When rhombohedral InGaZnO₄ (R3m) with Se substituting for 11.1% of the Ga (1.4×10²¹ dopants per cm³) (crystal with Ga and Zn in separate layers, periodic array of neutral dopants, at the undoped r2SCAN lattice, site symmetry m, no spin-orbit coupling) is calculated with HSE06 on r2SCAN geometries (remark: not checked against measurements; another form is close in energy, and other methods may prefer it), the calculated E − E_VBM of the second-lowest minority-spin impurity band in the gap, band average is 3.21 eV, the calculated lower edge of the second-lowest minority-spin impurity band in the band gap relative to the VBM is 3.16 eV, the calculated top of the second-lowest in-gap impurity band (minority spin) vs. VBM is 3.24 eV, the filling of the second-lowest minority-spin impurity band in the gap is 0.0 %, the share of the second-lowest minority-spin impurity band in the gap residing on Se is 53 % and the weight of the second-lowest minority-spin in-gap impurity band on the atoms neighboring Se is 29 %.
When In-substituted 3C-SiC (F-43m) at a doping level of 3.0×10²¹ atoms/cm³ (6.25% of C lattice positions) (periodic array of neutral dopants, at the undoped r2SCAN lattice, no spin-orbit coupling) is calculated with TASK on r2SCAN geometries (remark: not checked against measurements; the valence band edge is ill-defined), the calculated E − E_VBM of the second-lowest minority-spin impurity band in the gap, band average is 1.73 eV, the calculated lower edge of the second-lowest minority-spin impurity band in the band gap relative to the VBM is 1.27 eV, the calculated top of the second-lowest in-gap impurity band (minority spin) vs. VBM is 2.17 eV, the filling of the second-lowest minority-spin impurity band in the gap is 62 %, the share of the second-lowest minority-spin impurity band in the gap residing on In is 32 % and the weight of the second-lowest minority-spin in-gap impurity band on the atoms neighboring In is 24 %.
When 4H-SiC (P63mc) with Mg on 6.25% of the Si sites (3.0×10²¹ cm⁻³) (periodic array of neutral dopants, site beside 4 C (quasi-cubic), at the undoped r2SCAN lattice, site symmetry 3m, no spin-orbit coupling) is calculated with DFT (r2SCAN) (remark: not checked against measurements; another form is close in energy, and other methods may prefer it; the valence band edge is ill-defined), the calculated E − E_VBM of the second-lowest minority-spin impurity band in the gap, band average is 1.24 eV, the calculated lower edge of the second-lowest minority-spin impurity band in the band gap relative to the VBM is 0.69 eV, the calculated top of the second-lowest in-gap impurity band (minority spin) vs. VBM is 1.56 eV, the filling of the second-lowest minority-spin impurity band in the gap is 0.0 %, the share of the second-lowest minority-spin impurity band in the gap residing on Mg is 8 % and the weight of the second-lowest minority-spin in-gap impurity band on the atoms neighboring Mg is 69 %.
When bulk GaN (P63mc) in which tin occupies 6.25% of the nitrogen positions (impurity density 2.7×10²¹ cm⁻³) (periodic array of neutral dopants, at the undoped r2SCAN lattice, no spin-orbit coupling) is calculated with HSE06 on r2SCAN geometries (remark: not checked against measurements), the calculated E − E_VBM of the second-lowest minority-spin impurity band in the gap, band average is 2.03 eV, the calculated lower edge of the second-lowest minority-spin impurity band in the band gap relative to the VBM is 1.69 eV, the calculated top of the second-lowest in-gap impurity band (minority spin) vs. VBM is 3.92 eV, the filling of the second-lowest minority-spin impurity band in the gap is 89 %, the share of the second-lowest minority-spin impurity band in the gap residing on Sn is 33 % and the weight of the second-lowest minority-spin in-gap impurity band on the atoms neighboring Sn is 26 %.
When Tl-substituted 3C-SiC (F-43m) at a doping level of 1.5×10²¹ atoms/cm³ (3.12% of C lattice positions) (periodic array of neutral dopants, at the undoped r2SCAN lattice, no spin-orbit coupling) is calculated with TASK on r2SCAN geometries (remark: not checked against measurements), the calculated E − E_VBM of the second-lowest minority-spin impurity band in the gap, band average is 2.13 eV, the calculated lower edge of the second-lowest minority-spin impurity band in the band gap relative to the VBM is 1.99 eV, the calculated top of the second-lowest in-gap impurity band (minority spin) vs. VBM is 2.39 eV, the filling of the second-lowest minority-spin impurity band in the gap is 50 %, the share of the second-lowest minority-spin impurity band in the gap residing on Tl is 32 % and the weight of the second-lowest minority-spin in-gap impurity band on the atoms neighboring Tl is 24 %.
When the 4H polytype of SiC (P6₃mc) in which indium occupies 0.781% of the carbon sites (3.8×10²⁰ dopants per cm³) (periodic array of neutral dopants, site beside 4 Si (hexagonal), at the undoped r2SCAN lattice, site symmetry 3m, no spin-orbit coupling) is calculated with DFT (r2SCAN) (remark: not checked against measurements; another form is close in energy, and other methods may prefer it), the calculated E − E_VBM of the second-lowest minority-spin impurity band in the gap, band average is 1.62 eV, the calculated lower edge of the second-lowest minority-spin impurity band in the band gap relative to the VBM is 1.43 eV, the calculated top of the second-lowest in-gap impurity band (minority spin) vs. VBM is 1.85 eV, the filling of the second-lowest minority-spin impurity band in the gap is 50 %, the share of the second-lowest minority-spin impurity band in the gap residing on In is 32 % and the weight of the second-lowest minority-spin in-gap impurity band on the atoms neighboring In is 26 %.
When cubic BN (F-43m) doped with Cd on 6.25% of the B sites (5.3×10²¹ cm⁻³) (periodic array of neutral dopants, at the undoped r2SCAN lattice, no spin-orbit coupling) is calculated with TASK on r2SCAN geometries (remark: not checked against measurements; its carriers are neither clearly free nor bound; the valence band edge is ill-defined), the calculated E − E_VBM of the second-lowest minority-spin impurity band in the gap, band average is 0.63 eV, the calculated lower edge of the second-lowest minority-spin impurity band in the band gap relative to the VBM is 0.45 eV, the calculated top of the second-lowest in-gap impurity band (minority spin) vs. VBM is 0.96 eV, the filling of the second-lowest minority-spin impurity band in the gap is 52 %, the share of the second-lowest minority-spin impurity band in the gap residing on Cd is 20 % and the weight of the second-lowest minority-spin in-gap impurity band on the atoms neighboring Cd is 44 %.
We ran LAK on r2SCAN geometries on the 4H polytype of SiC (P6₃mc) in which oxygen occupies 1.56% of the silicon sites (7.6×10²⁰ dopants per cm³) (periodic array of neutral dopants, site beside 4 C (hexagonal), at the undoped r2SCAN lattice, site symmetry m, no spin-orbit coupling) (remark: not checked against measurements; another form is close in energy, and other methods may prefer it) and found that its calculated E − E_VBM of the second-lowest minority-spin impurity band in the gap, band average is 2.73 eV, its calculated lower edge of the second-lowest minority-spin impurity band in the band gap relative to the VBM is 2.66 eV, its calculated top of the second-lowest in-gap impurity band (minority spin) vs. VBM is 2.88 eV, its filling of the second-lowest minority-spin impurity band in the gap is 0.0 %, its share of the second-lowest minority-spin impurity band in the gap residing on O is 10 % and its weight of the second-lowest minority-spin in-gap impurity band on the atoms neighboring O is 50 %.